Calculations on Al substituting for Si in ThSi2-type YSi2 (I41/amd) (1 in 20) with r²SCAN yield a substitution energy of -0.2 eV.
Calculations on an aluminum atom occupying a silicon lattice site (site 1 of 3) in Ni2PtSi3 (#160) (1-in-12 replacement) with optB88-vdW (remark: doubtful: it includes the strain energy of another functional's geometry) yield a substitution energy of -0.9 eV.